cubic GaMn3 in No. 221
functional: GGA-PBEsol
net magnetic moment: 1.1 μB/atom
experiment: GaMn3 (D0_22, I4/mmm): saturation moment per atom = 0.1 μB

SrCoAsO6 in P312, (11-20) surface, 9.7 Å film
functional: GAM
net magnetic moment: 0.2 μB/atom

PtNi3 in C2/m, (010) surface, 3.9 Å film
functional: PBEsol+SOC
net magnetic moment: 0.7 μB/atom

hexagonal AuNiMn4N2 in No. 187, (11-20)-oriented surface, 5.6 Å film
functional: HSE
net magnetic moment: 2.0 μB/atom

Co4Pt5Zn in P4/mmm, (110) surface, 7.6 Å film
functional: r²SCAN
net magnetic moment: 1.0 μB/atom

HoAu2 in I4/mmm, (100) surface, 3.7 Å film
functional: GGA-PBEsol
net magnetic moment: 1.2 μB/atom

Fe2Ge, (10-10) film, about 11 Å thick, with Ni for the outermost Fe
functional: HSE
net magnetic moment: 1.6 μB/atom

orthorhombic thallium manganese chloride (TlMnCl3) in No. 62, (001)-oriented surface, 7.2 Å film
functional: GGA-PBEsol
net magnetic moment: 1.0 μB/atom

NiIrO4, slab model of the (010) surface, about 12 Å thick ({110} on the underlying tetragonal axes)
functional: r²SCAN
net magnetic moment: 0.2 μB/atom

trigonal Re8USc3 in No. 156
functional: HSE
net magnetic moment: 0.2 μB/atom

Pt8Fe, slab model of the (100) surface, about 8 Å thick ({110} on the underlying cubic axes), with Ag for the outermost Pt
functional: HSE
net magnetic moment: 0.5 μB/atom

MnRuP4 in P2/m
functional: v2-sregTM
net magnetic moment: 0.2 μB/atom

tetragonal Ni4Pt5 in No. 139
functional: GGA-PBEsol
net magnetic moment: 0.5 μB/atom

M-type gadolinium tantalate in No. 15, (010)-oriented surface, 16.5 Å film
functional: HSE
net magnetic moment: 1.2 μB/atom

orthorhombic FeTlBr4 in No. 52, (001)-oriented surface, 10.1 Å film
functional: r²SCAN
remark: not the ground state
net magnetic moment: 0.8 μB/atom

W2Co3Pt4 in C2/m, (100) surface, 12.1 Å film
functional: vdW-DF2
net magnetic moment: 0.2 μB/atom